Computed values

## rubidium silver bismuth chloride (Fm-3m, #225)
HSE06 results
calculated least direct gap: 3.81 eV

## CaLaFeO4 (I4mm)
HSE06 results
calculated least direct gap: 3.74 eV
density: 5.47 g/cm³
energy above competing phases: 54 meV/atom

## Li3BiBr6 (C2, #5)
HSE06 results
calculated least direct gap: 4.18 eV

## Nd2Ti2O5Se2 (I4/mmm, #139)
HSE06 results
remark: 4f levels left out
calculated least direct gap: 1.26 eV
calculated band gap with spin-orbit coupling: 1.08 eV

## CsK(ClO4)2 (R-3m, #166)
HSE06 results
calculated least direct gap: 7.89 eV

## Mg2Ga2Se2S3 (P-3m1, #164)
HSE06+D3 results
calculated least direct gap: 2.71 eV
calculated band gap with spin-orbit coupling: 2.66 eV
density: 3.98 g/cm³
energy above competing phases: 4 meV/atom

## Cu2InAlSe4 (I-4, #82)
HSE06+D3 results
calculated least direct gap: 1.66 eV
calculated band gap with spin-orbit coupling: 1.59 eV
density: 5.44 g/cm³
energy above competing phases: 2 meV/atom

## La2ZrO5 (Pnma, #62)
HSE06 results
calculated least direct gap: 5.61 eV

## half-Heusler ScNiBi
HSE06 results
calculated least direct gap: 1.30 eV
calculated band gap with spin-orbit coupling: 0.19 eV

## CaThV2O8 (I-4m2, #119)
r2SCAN+U results
calculated least direct gap: 3.47 eV

## phenacite-type germanium nitride
HSE06 results
calculated least direct gap: 3.74 eV
calculated band gap with spin-orbit coupling: 3.74 eV
density: 5.29 g/cm³
energy above competing phases: -87 meV/atom
expt.: Ge3N4 (hexagonal): density 5.25 g/cm³ (powder, 298 K)

## SrAu2O4 (I41/a)
HSE06 results
calculated least direct gap: 3.27 eV

## Ca2MoO4 (Pbca)
HSE06 results
calculated least direct gap: 1.75 eV
calculated band gap with spin-orbit coupling: 1.68 eV

## LiLa2CuW4O16 (P1)
HSE06 results
calculated least direct gap: 2.92 eV
calculated band gap with spin-orbit coupling: 2.85 eV
density: 6.82 g/cm³
energy above competing phases: 7 meV/atom

## pyrite-type magnesium ditelluride (Pa-3, #205)
HSE06 results
calculated least direct gap: 1.91 eV
calculated band gap with spin-orbit coupling: 1.81 eV
density: 5.28 g/cm³
energy above competing phases: -21 meV/atom

## K4HfSe4 (P42/nmc, #137)
r2SCAN+rVV10 results
calculated least direct gap: 3.24 eV

## YAgTe2 (P-421m)
HSE06 results
calculated least direct gap: 1.49 eV

## AgIn2PSe2 (I-4m2, #119)
HSE06 results
calculated least direct gap: 0.86 eV

## monoclinic silver carbonate
HSE06 results
calculated least direct gap: 2.81 eV
calculated band gap with spin-orbit coupling: 2.05 eV
density: 5.57 g/cm³
energy above competing phases: -62 meV/atom
expt.: band gap 2.5 eV (monoclinic), density 6.077 g/cm³ (monoclinic, 293 K)

## Sc3MoN4 (P2/c)
HSE06 results
calculated least direct gap: 1.46 eV
calculated band gap with spin-orbit coupling: 1.27 eV

## MgZnSnO4 (P4122, #91)
HSE06 results
calculated least direct gap: 4.17 eV
calculated band gap with spin-orbit coupling: 3.99 eV

## Li2HfN2 (P-3m1)
HSE06 results
calculated least direct gap: 3.86 eV
calculated band gap with spin-orbit coupling: 2.89 eV

## magnesium cyanamide (R-3m, #166)
r2SCAN results
calculated least direct gap: 5.19 eV

## BiIn3S4 (Cc, #9)
HSE06 results
calculated least direct gap: 1.20 eV